## (010) surface of polar orthorhombic (Pmn21) HfO2, with water at a chemical potential of -1.5 eV from a free molecule's energy at 0 K, lowest termination found
r2SCAN+rVV10 results
remark: not checked against measurements
surface energy: 1.28 J/m²
water coverage: 0 H2O per nm²

## (001) surface of antipolar orthorhombic (Pbca) ZrO2, long axis a, with water at a chemical potential of -1.5 eV from a free molecule's energy at 0 K, lowest termination found
r2SCAN+rVV10 results
remark: this method missed its lab check
surface energy: 1.52 J/m²